Simulation summary

An O atom (in C2H6AlO3; bonded to H, O and Al; donating an H bond to O) of the adsorbed product of the step O-AlMe2* + O3 → O-AlMe(CH2-OOOH)* (earlier: AlMe3 monomer binds at O-H and loses Me as CH4) on (0001)-oriented α-Al$_{2}$O$_{3}$ with its surface hydroxylated to 15.3 bridging OH per nm² (coverage 0.73 per nm²) was studied in r²SCAN+rVV10 (remark: the product may have lower forms), where its O-H bond distance equals 1.02 Å, its bond length d(O-O) equals 1.44 Å, its O-Al bond distance equals 2.13 Å, its r(H···O) as hydrogen-bond donor equals 1.59 Å and its Δz above the uppermost heavy atom of the adsorbate-free surface equals 2.2 Å.

A surface O atom (bonded to H and Hf, and to Hf of the adsorbate; donating an H bond to O; level with the adsorbate-free surface's top heavy atom) beside intact adsorbed Hf(NMe2)4 on OH-terminated amorphous HfO$_{2}$ (6.7 OH nm⁻²) (coverage 0.84 per nm²) was studied in r²SCAN+rVV10 (remark: one small patch, and a learned potential made the glass; at best metastable, as a reacted form is lower; a bond of the surface opens), where its O-H bond distance equals 1.00 Å, its O-Hf bond distance equals 2.08 Å, its d(O–Hf_ads) equals 2.14 Å and its r(H···O) as hydrogen-bond donor equals 1.58 Å.

Within r²SCAN+rVV10, an O atom (in C5H10O2; bonded to H and C; accepting an H bond from O) of reacted tBuCOOH (turned into C6H13O2 (with CH3 from the slab, on Si)) on (101) face of alpha-cristobalite SiO$_{2}$ with 2.4 O-bound trimethylsilyl groups and 2.4 OH groups per square nanometre (coverage 0.61 per nm²) (remark: one of several forms of this termination; other products may be lower) is found to have an O-H bond distance of 0.97 Å, an O-C bond distance of 1.44 Å, a H···A hydrogen-bond length (accepted from O) of 1.73 Å and a Δz above the uppermost heavy atom of the adsorbate-free surface of -0.8 Å.

A surface O atom (bonded to H and 3 Mo; donating an H bond to O; 0.2 Å above the adsorbate-free surface's top heavy atom) beside reacted MeSO3H (split into CH3O3S (on Mo) and H (on O)) on Mo(110) with half a monolayer of O adsorbed at three-fold hollows in a (2×1) pattern (coverage 0.89 per nm²) was studied in r²SCAN+rVV10 (remark: other products may be lower), where its O-H bond distance equals 0.98 Å, its O-Mo bond length (min) equals 2.11 Å, its d$_{max}$(O–Mo) equals 2.20 Å and its r(H···O) as hydrogen-bond donor equals 1.94 Å.

An O atom (in CHO2; bonded to H and C) of reacted HCOOH (split into CHO2 (on Ru) and H (on Ru)) on adsorbate-free Ru (0001) facet (coverage 0.99 per nm²) was studied in r²SCAN+rVV10 (remark: other products may be lower), where its O-H bond distance equals 0.97 Å, its O-C bond distance equals 1.33 Å and its Δz above the uppermost heavy atom of the adsorbate-free surface equals 3.0 Å.

A surface O atom (bonded to H and 2 Ir; donating an H bond to O; 0.4 Å above the adsorbate-free surface's top heavy atom) beside reacted CF3COOH (split into C2F3O2 (on Ir) and H (on O)) on Ir(111), with a quarter layer of O in fcc hollows (2×2) (coverage 0.98 per nm²) was studied in r²SCAN+rVV10 (remark: other products may be lower), where its O-H bond distance equals 0.97 Å, its O-Ir bond length (min) equals 2.12 Å, its d$_{max}$(O–Ir) equals 2.14 Å and its r(H···O) as hydrogen-bond donor equals 1.89 Å.

Within r²SCAN+rVV10, an O atom (bonded to H and C) of gaseous phenol (isolated molecule) is found to have an O-H bond distance of 0.96 Å and an O-C bond distance of 1.36 Å.

Within r²SCAN+rVV10, an O atom (bonded to H and C, and to Ge of the surface) of intact adsorbed MeOH on clean Ge(100)-p(2×2) with buckled dimers (coverage 0.78 per nm²) is found to have an O-H bond distance of 0.97 Å, an O-C bond distance of 1.45 Å, an adsorbate–substrate bond distance d(O–Ge) of 2.13 Å and a Δz above the uppermost heavy atom of the adsorbate-free surface of 1.3 Å.

Within r²SCAN+rVV10, a surface O atom (bonded to H and Si, and to Al of the adsorbate; donating an H bond to O; level with the adsorbate-free surface's top heavy atom) beside intact adsorbed AlMe2Cl on Si(100)-(2×1):H,OH with one of each on every dimer and all OH along the same edge of the row (coverage 0.85 per nm²) is found to have an O-H bond distance of 0.98 Å, an O-Si bond distance of 1.74 Å, a d(O–Al_ads) of 1.91 Å and a r(H···O) as hydrogen-bond donor of 1.89 Å.

Within r²SCAN+rVV10, a surface O atom (bonded to H and 2 Ga; 0.1 Å below the adsorbate-free surface's top heavy atom) beside reacted EtSH (split into C2H5S (on Ga) and H (on O)) on bare (010) face of beta-Ga$_{2}$O$_{3}$ (coverage 0.73 per nm²) (remark: the surface is metastable, as it has a lower form; other products may be lower) is found to have an O-H bond distance of 0.96 Å, an O-Ga bond length (min) of 1.83 Å and a d$_{max}$(O–Ga) of 2.05 Å.

A surface O atom (bonded to 2 H and In; donating an H bond to Cl, donating an H bond to O; 0.3 Å above the adsorbate-free surface's top heavy atom) beside intact adsorbed ZrCl4 on amorphous InGaZnO4 with 6.9 OH per nm² (coverage 0.86 per nm²) was studied in r²SCAN+rVV10 (remark: one small patch, and a learned potential made the glass; the surface is metastable, as it has a lower form; a bond of the surface opens), where its O-H bond distance equals 0.99 Å, its O-In bond distance equals 2.20 Å, its r(H···O) as hydrogen-bond donor equals 1.74 Å and its r(H···Cl) as hydrogen-bond donor equals 2.02 Å.

An O atom (bonded to H and C, and to Al of the surface) of intact adsorbed acetylacetone (enol) on bare AlN(10-10) (coverage 1.08 per nm²) was studied in r²SCAN+rVV10 (remark: at best metastable, as a reacted form is lower), where its O-H bond distance equals 0.96 Å, its O-C bond distance equals 1.57 Å, its adsorbate–substrate bond distance d(O–Al) equals 1.92 Å and its Δz above the uppermost heavy atom of the adsorbate-free surface equals 1.5 Å.

A surface O atom (bonded to H and Si, and to Hf of the adsorbate; donating an H bond to O; level with the adsorbate-free surface's top heavy atom; one of 2 alike) beside the adsorbed product of the step O-H* + Hf(NMe2)4 → O-Hf(NMe2)3* + HNMe2 on 4H-SiC(0001):OH (all top Si atoms singly terminated) (coverage 1.02 per nm²) was studied in r²SCAN+rVV10 (remark: an idealized termination; the product may have lower forms), where its O-H bond distance equals 0.98 Å, its O-Si bond distance equals 1.69 Å, its d(O–Hf_ads) equals 2.37 Å and its r(H···O) as hydrogen-bond donor equals 1.97 Å.

An O atom (in OH; bonded to H, and to 2 W of the surface) of reacted MeSO3H (split into CH3O2S (on W) and OH (on W)) on bare W(110) (coverage 0.88 per nm²) was studied in r²SCAN+rVV10 (remark: other products may be lower), where its O-H bond distance equals 0.97 Å, its minimum adsorbate–substrate bond length d(O–W) equals 2.14 Å, its longest adsorbate–surface O–W bond equals 2.16 Å and its Δz above the uppermost heavy atom of the adsorbate-free surface equals 1.7 Å.

Within r²SCAN+rVV10, an O atom (bonded to H and C, and to Ta of the surface) of intact adsorbed EtOH on clean, distorted cubic TaN(100) surface (coverage 0.65 per nm²) (remark: the thin slab distorts; the surface is metastable, as it has a lower form) is found to have an O-H bond distance of 0.97 Å, an O-C bond distance of 1.45 Å, an adsorbate–substrate bond distance d(O–Ta) of 2.22 Å and a Δz above the uppermost heavy atom of the adsorbate-free surface of 1.6 Å.